First-principles data

1. ZrS3 (P21/m): DFT-HSE06 theoretical least direct gap 2.06 eV; vs experiment: smallest direct gap 2.57 eV (ZrSe3 type, single crystal, E perpendicular to b, optical absorption)
2. rhombohedral HgO2Sr (R-3m): DFT-HSE06 theoretical least direct gap 4.23 eV
3. cubic Cl3KSn (Pm-3m): DFT-HSE06 theoretical least direct gap 1.08 eV
4. rhombohedral Na2O6TeZr (R-3): DFT-HSE06 theoretical least direct gap 4.83 eV, density 5.01 g/cm³, energy above competing phases -19 meV/atom
5. Rb2In2As2O (C2/m): DFT-HSE06 theoretical least direct gap 1.60 eV
6. ZnBe2Te3 (Cc): DFT-HSE06 theoretical least direct gap 3.11 eV, density 5.29 g/cm³, energy above competing phases 14 meV/atom
7. monoclinic Na2Pb3S4 (C2/c): DFT-HSE06 theoretical least direct gap 2.11 eV, theoretical band gap with spin-orbit coupling 1.65 eV
8. monoclinic O4WZn: DFT-HSE06 theoretical least direct gap 4.44 eV, theoretical band gap with spin-orbit coupling 4.41 eV
9. tetragonal Mg4O5V (I4/m): DFT-HSE06 theoretical least direct gap 3.25 eV, density 4.01 g/cm³, energy above competing phases 8 meV/atom
10. triclinic AlN7O2RaSi5 (P1): DFT-HSE06 theoretical least direct gap 5.79 eV
11. orthorhombic AlCa3Sb3 (Pnma): DFT-HSE06 theoretical least direct gap 0.81 eV, theoretical band gap with spin-orbit coupling 0.60 eV; vs experiment: band gap 0.65 eV
12. tetragonal Au2HgS4Si (I-42m): DFT-HSE06 theoretical least direct gap 0.69 eV, theoretical band gap with spin-orbit coupling 0.56 eV